Q: What does r²SCAN on HSE06 geometries give for the point defect W_Hf in o-hafnia (space group #29) (charge -1, spin 3/2, about C1 symmetry) (remark: the electron may be partly the host's own)?
A: The total net spin on hafnium atoms is 0.17 electrons, the total net spin on oxygen atoms is 0.65 electrons and the total net spin on tungsten atoms is 2.18 electrons.

Task: estimate the dielectric-dependent range-separated hybrid r²SCAN result for the Sc adatom defect in free-standing monolayer MoTe₂ (2H phase) (remark: such values missed their lab check).
Answer: (+2/+1) charge transition level above the VBM 0.29 eV, (+2/+1) charge transition level below the CBM 1.61 eV and ε(+2/+1) vs. vacuum -5.11 eV

Task: estimate the r2SCAN result for a Zn atom (with a share of the trapped electrons; neighbours O at 1.92, 2.08 and 2.21 Å; nearest metal Ga at 2.47 Å; 2.64 Å from the defect) at interstitial H (charge -1; as a hydroxyl; nearest metals Ga at 2.3 Å, Zn at 2.6 Å, In at 2.7 Å, Ga at 2.8 Å and In at 2.8 Å) in amorphous In-Ga-Zn oxide (In:Ga:Zn = 3:1:2) (remark: a learned potential made the glass; it may ionize in a larger cell; metals trap two of the electrons, and in HSE06 such forms are almost never as stable as charge +1).
Answer: s-electron gain inside the atomic sphere vs. the same atom with no defect 0.07

Task: estimate the HSE06 result for Nb on Ga's site in GaAl7N8 (space group Cm) (an ordered alloy).
Answer: spectral width of the emission at T = 300 K (h⁺ capture, initial q = +1) 0.64 eV

Q: What does r2SCAN give for Mo segregant at the Ti-terminated Ir(111)/TiN(111) coincidence interface (one solute atom per 1.02 nm², matched at 16:13 surface cells, rotated by 13.9°, TiN strained by 0.8% and 0.8%) (remark: not checked against measurements; an idealized interface, with no sites tried inside the TiN; the conductor would break within itself first)?
A: The free-surface segregation energy in iridium, solute on the Ir fracture surface, referenced to a bulk substitutional site (negative if bound) is -0.27 eV.

Q: What does r2SCAN give for Ga on As's site at the As core of the Lomer edge dislocation in GaAs (space group F-43m) (Burgers vector 1/2⟨110⟩, line along ⟨110⟩, glide plane (001), core structure: 5/7 ring, one defect per 16.0 Å of line) (remark: this method missed its lab check in Si; may be much too strong, as the cell's other dislocations add to the shear; includes the potential of a charged line, which depends on the cell; the crystal between the cell's cores is strongly sheared)?
A: The defect–dislocation interaction energy at defect charge q = -1, with attraction counted as positive is 0.95 eV and the defect–dislocation interaction energy at defect charge q = -2, with attraction counted as positive is 1.50 eV.

Q: What does r2SCAN give for the Nᵢ-B_Al associate in w-aluminum nitride (charge +2, Cs symmetry, local vibrational mode: the highest of 5, shared by the defect's N and B)?
A: The ¹¹B→¹⁰B isotope shift of the harmonic frequency for the defect's B atom is 25.7 cm-1 and the isotopic shift in harmonic frequency on replacing the defect's ¹⁴N with ¹⁵N is -24.4 cm-1.

Q: What does DD-r²SCAN give for the Liᵢ-Fe_Ga associate in monoclinic gallium(III) oxide (in its lowest form at each charge) (remark: the pair may not be bound; not checked against measurements)?
A: The (+2/+1) charge transition level above the VBM is 0.63 eV, the pressure coefficient of ε(+2/+1) − EV is 14 meV/GPa and the ∂(E_CBM − ε(+2/+1))/∂P is 31 meV/GPa.

Task: estimate the r2SCAN result for Ti diffusion along the coincidence interface of Cu(111) with Si-terminated 3C-SiC(111) (matched at 13:9 surface cells, rotated by 13.9°, SiC strained by -1.4% and -1.4%) (remark: this method missed its lab check; an idealized interface).
Answer: activation enthalpy of diffusion in the [1̄01] direction, including any defect formation enthalpy 2.27 eV, activation enthalpy of diffusion in the [12̄1] direction, including any defect formation enthalpy 2.27 eV, activation energy difference relative to bulk diffusion, along the easiest direction 0.40 eV and segregation-corrected activation energy difference, Qgb + E_seg − Q_bulk (easiest direction) -0.55 eV

Q: What does ωB97X-D3(BJ) give for the gas-phase abstraction Mo(PhMe)2 + OH → Mo(cyclo[C(CH2)CHCHCHCHCH])(PhMe) + H2O?
A: The ΔS‡ (298 K, 1 bar, doublet path, vs. separated reactants) is -139.3 J/(mol K) and the ΔZPVE from the separated reactants to the doublet TS is -1.1 kJ/mol.

Task: estimate the HSE06 on r²SCAN geometries result for an ordered substitutional alloy with Se occupying 1/16 of the Ge sites in Ge (germanium) (space group #227) (neutral Ge15Se cell of symmetry F-43m, in tension along [111], other stresses relaxed) (remark: on a coarse k-mesh that may miss the band edges).
Answer: E_LUMO − E_HOMO at the r²SCAN σ_max (0 in case of carrier doping by the impurity) 0.00 eV

Task: estimate the LAK on r²SCAN geometries result for a Ga atom (bonded to 4 O and 1 H; to 5 O without the defect; 2.08 Å from the defect) at an O vacancy with one H 3.0 Å away (charge +1; as H on metal; the missing O was bonded to 2 In and 2 Ga; the metals nearest to the vacant site are In at 2.2 Å, Ga at 2.4 Å, Ga at 2.4 Å, In at 2.8 Å and Ga at 3.4 Å) in amorphous In-Ga oxide (In:Ga = 1:1) (remark: such values missed their lab check; a learned potential made the glass).
Answer: ⁷¹Ga quadrupole coupling C_Q (eQV_zz/h) 22.0 MHz

Task: estimate the DD-PBE0 on r²SCAN geometries result for an extra Ti atom in OSG (SiCOH) with a methyl group on every Si (mean over cells' lowest sites) (remark: not checked against measurements; the glass is a bond-switching model).
Answer: (+2/+1) charge transition level above the VBM 5.04 eV

Task: estimate the HSE06 result for an added S atom (bonded to 1 O at 1.67 Å, 1 Ga at 2.28 Å and 1 In at 2.57 Å; 1.6 Å into the amorphous InGaZnO4 from the interface) at an O vacancy with added S (charge +2; 1.6 Å into the amorphous InGaZnO4 from the interface) in a stack of non-crystalline Al₂O₃ layer over a non-crystalline InGaZnO₄ underlayer (remark: one small model of the interface).
Answer: ground-state intrinsic atomic orbital (IAO) charge on the sulfur atom 0.28 e

Task: estimate the HSE06 result for the point defect Co_C in C (carbon) (space group #227) (charge 0, spin 1/2, about C2v symmetry, nucleus: C with 3 C at 1.48 to 1.52 Å and 1 Co at 1.73 Å, 1.73 Å from the atom with the most spin, mean of 2 alike).
Answer: ¹³C hyperfine A-tensor eigenvalue closest to zero 4.09 MHz, ¹³C hyperfine principal value A2 (intermediate in magnitude) 4.30 MHz, ¹³C hyperfine principal value Azz (largest in magnitude) 59.9 MHz and core contribution to A_iso(¹³C) -20.8 MHz

Q: What does r²SCAN+rVV10 give for ZrSSe/ZrS₂ heterobilayer (top/bottom) in AbC/AcB stacking, upper layer Se-Zr-S bottom to top (sites lettered from the bottom, anions in capitals, strained to a common lattice) (remark: not checked against measurements)?
A: The valence band maximum at the Γ point with respect to the top-surface vacuum level is -6.144 eV, the proportion of the valence-band-edge state localised in layer 1 from the bottom is 0.00 %, the proportion of the valence-band-edge state localised in layer 2 from the bottom is 100 %, the CB edge position (M point) vs. top vacuum level is -5.175 eV, the fraction of the CBM probability density in layer 1 from the bottom is 0.00 % and the fraction of the CBM probability density in layer 2 from the bottom is 100 %.

Task: estimate the RPBE//rev-vdW-DF2 result for HCHO* → HCO* + H* on Rh(111) precovered with 3.0 PF₃/nm² (1.01 nm² cell) (remark: any barrier to entering the layer is left out).
Answer: transition-state energy relative to the gas-phase reactant -0.09 eV

Q: What does r²SCAN+rVV10 give for a bilayer of α-In2Se3-type Al2Se3 (fourfold side down) in AbBcA CaAbC stacking (sites lettered from the bottom, anions in capitals) (remark: not checked against measurements; rough, as the gap is nearly or fully closed)?
A: The energy of this stacking minus that of AbBcA BcCaB stacking is 2.90 meV per unit cell, the electrostatic potential difference (vacuum above minus vacuum below) is -3821.5 mV and the transferred electron density Δn (bottom layer → top layer) is -1.75 ×10¹² cm⁻².

Q: What does LAK on r²SCAN geometries give for an O atom (bonded to 4 In; to 4 In and 1 Zn without the defect; 3.51 Å from the defect) at an O vacancy holding one H (charge -1; as H on metal; the missing O was bonded to 2 In and 2 Zn; nearest metals In at 1.7 Å, In at 2.0 Å, Zn at 2.3 Å, Zn at 2.9 Å and Ga at 3.6 Å) in a-InGaZnO (In:Ga:Zn = 5:1:3) (remark: such values missed their lab check; a learned potential made the glass; it may ionize in a larger cell; metals trap two of the electrons, and in HSE06 such forms are almost never as stable as charge +1; the sign means little, as η is near 1)?
A: The ¹⁷O quadrupolar coupling constant C_Q is -2.20 MHz.

Q: What does r²SCAN on r²SCAN+rVV10 geometries give for a Cl atom (bonded to Si; accepting an H bond from O; one of 2 alike) of intact adsorbed SiCl2 on α-cristobalite SiO₂ (101) with a trimethylsiloxy grafting density of 2.4 nm⁻² and a surface OH density of 2.4 nm⁻² (coverage 0.61 per nm²) (remark: one of several forms of this termination; at best metastable, as a reacted form is lower)?
A: The Bader charge on Cl in the ground state is -0.76 e, the Bader charge of Cl with the core hole (hole charge included) is -0.01 e and the Bader electrons gained by the adsorbate upon core-hole creation (overestimates the charge transfer) is 0.14.

Q: What does r2SCAN give for Cu at the coincidence interface of W(001) with TiN(001) (most stable site, one solute atom per 0.80 nm², matched at 8:9 surface cells, rotated by 45°, TiN strained by -0.2% and -0.2%) (remark: an idealized interface, with no sites tried inside the TiN)?
A: The d_min(Cu-Ti) at the Cu solute is 2.46 angstrom, the d_min(Cu-W) at the Cu solute is 2.54 angstrom, the d_min(Cu-N) at the Cu solute is 3.15 angstrom, the Bader charge on the Cu solute atom is -0.60 e and the Voronoi volume of the Cu solute is 15.2 Å³.

Q: What does ωB97M-V/SMD//B3LYP-D4 give for NH₃-assisted aqueous H₂O₂ oxidation of Si-H in the Si(SiH₃)(OH)₂-H model cluster of silicon (3 further explicit waters, etchant at 1 mol/L, its parts already together, multistep oxidation) (remark: this method missed its lab check)?
A: The effective activation Gibbs energy at 25 °C (maximum rise above the lowest preceding minimum, reactants included) is 76.8 kJ/mol and the log10 of the Eyring rate constant per bond (s⁻¹) at 25 °C and 1 M preassociated etchant is -0.7.

Q: What does r2SCAN give for an O atom (bonded to 2 In and 1 Ga; 3.40 Å from the defect) at an O vacancy holding two H (charge 0; as two H on metals; the missing O was bonded to 1 Ga and 2 Zn; nearest metals Ga at 1.9 Å, Zn at 1.9 Å, Zn at 2.1 Å, Zn at 3.1 Å and Ga at 3.3 Å) in a-InGaZnO (In:Ga:Zn = 1:1:2) (remark: such values missed their lab check; a learned potential made the glass)?
A: The ¹⁷O quadrupolar coupling constant C_Q is 5.19 MHz and the ηQ is 0.57.

Task: estimate the transition-state theory with Eckart tunneling on ωB97M-V//ωB97X-D3(BJ) result for the gas-phase abstraction Ir(acac)(cod) + CH3 → Ir(cyclo[CH2CH2CHCHCH2CHCHCH])(acac) + CH4 (acac: acetylacetonate, cod: 1,5-cyclooctadiene) (remark: not checked against measurements).
Answer: decadic logarithm of the reaction rate constant in cm³ per molecule per second at 100 °C in the high-pressure limit -17.6, decadic logarithm of the reaction rate constant in cm³ per molecule per second at 200 °C in the high-pressure limit -16.7, decadic logarithm of the reaction rate constant in cm³ per molecule per second at 300 °C in the high-pressure limit -16.1 and decadic logarithm of the reaction rate constant in cm³ per molecule per second at 400 °C in the high-pressure limit -15.6